Formula & Symmetry & System & Theory & Ionisation energy [eV] \\
\hline
cubic Ba2Sn & Fm-3m, #225 & (111) facet & r2SCAN+rVV10 & 2.23 \\